{"formula": "otherwise H-covered Si(001)-2×1 with rebonded SB steps", "case": "reaction SiHCl3(g) → SiHCl2* + Cl* (dissociative adsorption) at two neighbouring rebonded atoms at a step's foot (bare Si and bare Si), 4.73 nm² cell", "xc": "transition-state theory on HSE06-D3(BJ)//r²SCAN+rVV10", "remark": "r2SCAN+rVV10 missed its lab check on barriers; a barrierless path may exist; a lower path may exist", "log10 of the surface reaction rate constant in s⁻¹, starting from the adsorbed state, at 800 °C": 11.0, "log10 of the surface reaction rate constant in s⁻¹, starting from the adsorbed state, at 1000 °C": 11.3}